Computed values

[PBEsol+D3(BJ)] orthorhombic CH3Cl (Cmc21), under 6 GPa (remark: without LO-TO splitting): highest phonon wavenumber at q = 0 (without LO–TO splitting) = 3114 cm^-1
[vdW-DF-cx] tetragonal AuAgCu2 intermetallic (P4/mmm): mean atomic volume = 14.3 Å^3/atom
[PET-OMAD-S (machine-learned potential)] monoclinic Mg2Ge2AsP3 (C2): speed of sound (shear waves, polycrystal) = 2.891 km s⁻¹, elastic Debye temperature θD = 340.6 K
[DFT-HSE06] Ba3SrAg4S6 (Cm), on the lattice of Ba3SrAg4Se6: theoretical direct gap Eg,dir = 2.161 eV
[DFT-PBEsol] tetragonal TaAlW6 intermetallic (P4/mmm): lowest Γ-point phonon frequency excluding acoustic modes (imaginary reported as negative) = 104.2 cm^-1, e-ph resistivity at 300 K (I ∥ ab) = 24.70 micro-ohm cm, c-axis electron-phonon resistivity at 300 K = 22.65 micro-ohm cm, λ = 0.563, electronic MFP λe (T = 300 K) = 4.893 nm
[DFT-HSE06] rhombohedral ordered Ca0.2Sr0.8 (R-3m): lowest Γ-point phonon frequency excluding acoustic modes (imaginary reported as negative) = 64.54 cm^-1
[DFT (LDA)] rhombohedral Al4C3 (R-3m), +1.12% shear strain between [1-100] and [0001]: E_strain = 0.482 meV/atom, shear stress = 1.230 GPa
[DFT (LDA)] tetragonal BaCuSn intermetallic (P4/nmm): near-Fermi-level density of states (DOS, window half-width ≈ 0.2 eV) = 0.598 states/eV per atom
[DFT-r2SCAN] monoclinic B2AsP (Cm): K0 = 156 GPa
[DFT-HSE06] orthorhombic Ba3Ca4O7 (barium calcium oxide) (Immm) (remark: doubtful: it includes the strain energy of another functional's geometry): formation energy = -2.67 eV/atom
[r²SCAN+rVV10] rhombohedral Nb5W2 intermetallic (R-3m): near-Fermi-level density of states (DOS, window half-width ≈ 0.2 eV) = 0.961 states/eV per atom
[DFT-r2SCAN] monoclinic Nb8Ni3Ru intermetallic (C2/m), (001) in-plane biaxial strain of -3% (remark: without LO-TO splitting): highest phonon wavenumber at q = 0 (without LO–TO splitting) = 274 cm^-1
[DFT-PBEsol] trigonal Mg2HgZn3O6 (magnesium mercury zinc oxide) (P3m1): mean atomic volume = 12.6 Å^3/atom
[M06] lonsdaleite germanium, -2% axial strain in the [1-100] direction: theoretical electronic band gap = 0.83 eV
[DFT-r2SCAN] tetragonal ordered AlP0.25Sb0.75 (I-42m), using the Al4AsSb3 cell parameters: mean distance to the closest neighbouring atom = 2.530 angstrom, mean bond length between the P site and its 4 nearest neighbours = 2.436 angstrom
[B3LYP] orthorhombic ordered Mg0.8Zn0.2O (Immm), under 4 GPa: theoretical direct gap Eg,dir = 6.093 eV